a free-standing (100) film of 8 cation layers cut from body-centred tetragonal (P42/mnm) GaN, indexed on a 5.5 × 5.5 × 3.2 Å cell, bare by r2SCAN+rVV10 (remark: not checked against measurements) => eff. coordination no., cation layer 1 from the surface, avg. of both faces 3.4, eff. coordination no., cation layer 2 from the surface, avg. of both faces 3.9, eff. coordination no., cation layer 3 from the surface, avg. of both faces 4.0, eff. coordination no., cation layer 4 from the surface, avg. of both faces 4.0
amorphous WO3 with 4.1 OH/nm² (model of the native oxide on W), MoO2Cl2 adsorbed on a full inhibitor layer of bis(dimethylamino)dimethylsilane (bound by SiMe2(NMe2)2 + 2 H* → SiC4H13N* + C2H7N; 2.0 per nm²), cell footprint 1.46 nm², gas pressure set to 10 Pa by transition-state theory on ωB97M-V//r2SCAN+rVV10 (remark: not checked against measurements; one patch of a glass that a learned potential made; other bonds change too; with estimated vibrations) => log10 of the equilibrium site occupancy (fraction of sites) by the intact molecule at 400 °C, neglecting reactions -7.0
a vacancy of Se beside a vacancy of Se across the layer in free-standing monolayer SnSe (puckered) by r2SCAN+rVV10 + SOC (remark: such values missed their lab check) => transition level ε(−/0) measured from the VBM 0.92 eV, transition level ε(−/0) measured down from the CBM 0.39 eV, ε(0/-1) vs. vacuum -3.73 eV
adsorbate-free Si(100) with buckled Si-Si dimers in a p(2×2) arrangement, C atom (bonded to 2 H, C and S) of intact adsorbed BuSH, surface coverage 0.85 nm⁻² by r2SCAN ΔSCF on r2SCAN+rVV10 geometries (remark: not checked against measurements; less sure, as electrons probably drifted into a level that the hole pulls down) => core-level C 1s binding-energy shift (relative to C bonded to 2 H, C and S in gaseous BuSH) -0.69 eV, final-state (screening) part of the C 1s shift (relative to C bonded to 2 H, C and S in gaseous BuSH) -2.15 eV
freestanding (001)-oriented rutile GeO2 (P42/mnm) film 7 cation layers thick, clean surface by r2SCAN+rVV10 (remark: this method missed its lab check) => (d_1,2 − d_bulk)/d_bulk for cation planes numbered from the surface (mean over both sides of the slab) -24.1 %, (d_2,3 − d_bulk)/d_bulk for cation planes numbered from the surface (mean over both sides of the slab) 13.9 %, (d_3,4 − d_bulk)/d_bulk for cation planes numbered from the surface (mean over both sides of the slab) -3.2 %
the reaction Mo(CH2CHCH2)Cp(CO)2* → Mo(cyclo[CCHCHCHCH])(CH2CHCH2)(CO)2* + H* on Mo(110) precovered with 4.6 H per nm², 1.75 nm² cell by RPBE//rev-vdW-DF2 (remark: a bond is so stretched that an adsorbate may be little more than its pieces; an adsorbed state may be short-lived; the barrier may be far too high, as the path may not begin at the reactant's lowest pose) => transition-state energy relative to the adsorbed reactant 1.46 eV
polar orthorhombic (Pca21) Hf0.5Zr0.5O2 with Ca on 3.12% of the cation sites and compensating vacancies on 1.56% of the O sites, clamped to the polar phase's (001) plane at -3% biaxial strain, in its own lowest orientation, one quasi-random Zr16Hf15CaO63 cell by DFT-r2SCAN (remark: not checked against measurements) => computed energy gap (counting any defect levels) 4.11 eV
a parallel bilayer of H-MoTe2 sliding from AbA BcB to AbA CaC stacking, at -1% biaxial strain, sites lettered from the bottom, anions in capitals by rev-vdW-DF2 (remark: not checked against measurements; sensitive to the choice of valence shells) => γDW (shear, Frenkel-Kontorova) 0.929 eV/nm, line energy of a tensile domain wall in the Frenkel-Kontorova model 1.482 eV/nm, tensile soliton width (Frenkel-Kontorova model) 5.48 nm
β-Si3N4(0001) with 6.0 NH2 and 6.0 NH per nm², reacted MoF6 (split into F5H2MoN (with NH2 from the slab, with no bond to the surface) and F (on Si)), coverage 0.67 per nm² by r2SCAN on r2SCAN+rVV10 geometries (remark: other products may be lower) => E_vac(with adsorbate) − E_vac(without adsorbate) 1.42 eV
an isolated pair of neutral Sc and Co atoms, lowest electronic state found, spin-unrestricted by scalar-relativistic r2SCAN => expectation value of the total spin-squared operator S² at r = 0.2 Å 6.02, expectation value of the total spin-squared operator S² at r = 0.25 Å 0.00, expectation value of the total spin-squared operator S² at r = 0.3 Å 0.00, expectation value of the total spin-squared operator S² at r = 0.35 Å 0.00, expectation value of the total spin-squared operator S² at r = 0.4 Å 2.01, expectation value of the total spin-squared operator S² at r = 0.45 Å 2.15
rhodium (111) surface with adsorbed Al(CH3), lateral cell area: 1.01 nm² by rev-vdW-DF2 (remark: not checked against measurements) => integral formation energy per adsorbate at 9.9 nm⁻², Al(s)/CH4(g)/H2(g) references -1.14 eV, integral formation energy per adsorbate at 11.9 nm⁻², Al(s)/CH4(g)/H2(g) references -0.60 eV
monoclinic HfO2, In_Hf-V_O, charge +2, spin 1/2, on the O site with 3 Hf at a mean 2.08 Å, about C1 symmetry, nucleus: Hf with 7 O at 2.04 to 2.26 Å, 4.56 Å from the atom with the most spin by DD-PBE0 on HSE06 geometries (remark: the isotropic part lacks core polarization) => Hf-177 isotropic HFCC 2.32 MHz, dipolar ¹⁷⁷Hf hyperfine coupling constant T (A∥ = a_iso + 2T) 1.57 MHz
gas-phase reaction Si(CH3)3(OCH3) + cyclo[OSiH2OSiH2OSiH2OSiH2] → Si(CH3)3(OSiH2OSiH2OSiH2OSiH2OCH3), second reactant: a molecular model of a siloxane ring of four Si; surface modeled: silica by ωB97X-D3(BJ) => length of the first reactant's silicon–oxygen bond undergoing reaction 1.66 Å, Si-O Mayer BO (reacting bond, reactant 1) 1.12, Hirshfeld partial charge on the Si atom of the first reactant 0.43 e, d(Si–O) of the reacting bond in the second reactant 1.63 Å, BO_Mayer(Si–O) of the reacting bond in reactant 2 1.12, Si Hirshfeld charge (reaction site, second reactant) 0.5 e
θ-Al2O3 (C2/m), vacancy of O, charge -1, spin 1/2, on the O site with 3 Al at a mean 1.79 Å, about Cs symmetry by DFT-HSE06 => total net spin on aluminum atoms 0.69 electrons, total net spin on oxygen atoms 0.31 electrons
ZnO, F_O defect, in the q = +1 charge state by DFT-HSE06 => minimum principal value of the onsite force-constant tensor Φii of the fluorine atom 3.9 eV/Å², on-site IFC of F (intermediate axis) 4.4 eV/Å², largest eigenvalue of the on-site force-constant matrix of F 4.4 eV/Å²
the gas-phase reaction SnF3 → SnF2 + F by r2SCAN-D4//PBE0-D3(BJ) => BDE at 298 K 275.3 kJ/mol
Sb-doped Si3Ge (P-4m2, 0.694% of Si sites substituted, 2.5×10²⁰ cm⁻³), ordered alloy, periodic array of neutral dopants, site beside 2 Si and 2 Ge, at the undoped r2SCAN lattice, site symmetry mm2, no spin-orbit coupling by DFT-r2SCAN (remark: not checked against measurements; another form is close in energy, and other methods may prefer it) => Fermi energy measured from the bottom of the conduction band for rigid filling of the undoped host bands with as many electrons 0.253 eV, DOS at the Fermi level in the rigid-band approximation (undoped host, same electron density) 2.5e+21 per eV per cm³
H-terminated Ge(110) except at the reaction site, reaction SiH3Cl(g) → SiH3* + Cl* (dissociative adsorption) at two bonded surface atoms (bare Ge and bare Ge), lateral cell area of 1.36 nm² by HSE06-D3(BJ)//r2SCAN+rVV10 with a ωB97M-V cluster correction (remark: r2SCAN+rVV10 missed its lab check on barriers) => barrier height referenced to the adsorbed state 0.60 eV, transition state energy with respect to the isolated reactants 0.12 eV, reverse barrier 1.82 eV, max(Ej − Ei) over all states i and later states j of the reaction path 0.60 eV
P_Se defect in a free-standing InSe monolayer by DFT-HSE06 (remark: such values missed their lab check) => transition level ε(0/+) measured from the VBM 0.63 eV, transition level ε(0/+) measured down from the CBM 1.63 eV, ε(+1/0) vs. vacuum -5.80 eV, transition level ε(−/0) measured from the VBM 1.14 eV, transition level ε(−/0) measured down from the CBM 1.13 eV, ε(0/-1) vs. vacuum -5.30 eV
SnPd2Y (Fm-3m), structure optimized with r2SCAN by DFT-r2SCAN (remark: the lattice has imaginary phonons at 295 K in one or more functionals) => vF (Fermi-surface average) 6.05 ×10⁵ m/s
amorphous Ga-Zn oxide (Ga:Zn = 2:1), H atom (neighbours Zn at 1.74 Å (which has 4 O), Zn at 1.79 Å (3 O), Zn at 2.07 Å (4 O); nearest O at 2.46 and 2.54 Å) at interstitial H (charge 0; as H on metal; nearest metals Zn at 1.7 Å, Zn at 1.8 Å, Zn at 2.1 Å, Ga at 3.3 Å and Ga at 3.5 Å) by HSE06 on r2SCAN geometries (remark: a learned potential made the glass; this form is never the stable one in HSE06) => ¹H Fermi contact hyperfine coupling 524 MHz, weakest principal hyperfine coupling to the hydrogen-1 nucleus 523 MHz, intermediate-magnitude principal value of the ¹H hyperfine tensor 524 MHz, principal value of A(¹H) with the largest magnitude 526 MHz
dimer-reconstructed Si0.5Ge0.5(100) bearing OH on Si and H on Ge in all dimers, in an alternating left-right pattern along the row, Cl atom (bonded to Mo; one of 2 alike) of intact adsorbed MoO2Cl2, surface coverage 0.82 nm⁻² by r2SCAN on r2SCAN+rVV10 geometries (remark: one random arrangement of the alloy; at best metastable, as a reacted form is lower) => Bader charge on Cl in the ground state -0.49 e
amorphous oxide with a metal composition of In:Ga:Zn = 1:3:2, H atom (of a hydroxyl; nearest O at 0.982 and 1.74 Å; its O has Zn at 1.98 Å (which has 5 O), In at 2.15 Å (6 O)) at interstitial H (charge -1; as a hydroxyl; nearest metals Zn at 2.4 Å, In at 2.7 Å, In at 2.8 Å, Ga at 2.8 Å and Ga at 3.0 Å) by DFT-r2SCAN (remark: such values missed their lab check, which had only other elements; a learned potential made the glass; it may ionize in a larger cell; metals trap two of the electrons, and in HSE06 such forms are almost never as stable as charge +1) => C_Q (e²qQ/h) of ²H 0.235 MHz, EFG asymmetry parameter η 0.04
InGaZnO4 in the amorphous state, O atom (bonded to 1 In and 2 Ga at 1.84 to 2.12 Å), quenched structure 8, no defects by LAK on r2SCAN geometries (remark: such values missed their lab check; a learned potential made the glass) => ¹⁷O quadrupole coupling C_Q (eQV_zz/h) -3.84 MHz